Computed values

## low quartz (SiO<sub>2</sub>), Zr<sub>Si</sub>–Zr<sub>Si</sub> complex, net spin 0 μB at charge 0 and 1 μB at charge -1, in a metastable form at charge 0
DFT-HSE06 results
remark: the same atoms are lower as another defect; the pair isn't bound at some charges; such energies were too low in their lab check
vertical electron photoionization energy of the defect in charge state -1: 2.77 eV
E<sub>em</sub> for hole capture at q = -1 (vertical, if radiative): 5.06 eV

## α-Al<sub>2</sub>O<sub>3</sub> [R-3c], N<sub>O</sub>–Si<sub>Al</sub> complex, in its lowest form at each charge
DFT-HSE06 results
remark: the supercell may bias an open shell's anisotropy; not checked against measurements
minimum eigenvalue of the elastic dipole tensor P(q = +1), electron chemical potential at the VBM (positive for a defect that expands the host): -5.0 eV
middle of the three eigenvalues of the elastic dipole P, charge state q = +1, Fermi level pinned at the VBM, P > 0 for expansion: -2.2 eV
highest principal component of the elastic dipole tensor, P<sub>max</sub> (charge state +1, Fermi level at the valence band maximum, positive for expansion of the host): 5.1 eV